With r²SCAN with HSE06 band edges, we obtain for W on Nb's site in B-Nb2O5 [C2/c] (with the pure elements as reservoirs) (remark: not checked against measurements) a formation energy for E_F in the middle of the band gap of 1.04 eV and a thermodynamically stable charge state at E_F = E_VBM + E_g/2 of 1 e.
Calculations on In on Pb's site in Pb2ZrTiO6 [R3m] (on the 3a site with 9 O neighbours at a mean 2.77 Å, with the pure elements as reservoirs) with HSE06 (remark: not checked against measurements) yield a formation energy for E_F in the middle of the band gap of 0.66 eV, a thermodynamically stable charge state at E_F = E_VBM + E_g/2 of 1 e, a formation energy at the VBM for charge state +1 of -1.31 eV and a formation energy at the VBM for charge state -1 of 3.00 eV.
Calculations on La on Ge's site in cristobalite-like GeSe2 [I-42d] (with the pure elements as reservoirs) with r²SCAN+rVV10 with HSE06 band edges (remark: not converged with the cell's size; not checked against measurements) yield a formation energy for E_F in the middle of the band gap of -2.77 eV and a thermodynamically stable charge state at E_F = E_VBM + E_g/2 of -1 e.
Calculations on the point defect B_N in ordered In0.125Al0.875N [Cm] (an ordered alloy, on the 2a site with 4 Al neighbours at a mean 1.94 Å, with the pure elements as reservoirs) with rev-vdW-DF2 with HSE06 band edges (remark: not checked against measurements) yield a formation energy for E_F in the middle of the band gap of 6.59 eV and a thermodynamically stable charge state at E_F = E_VBM + E_g/2 of 0.00 e.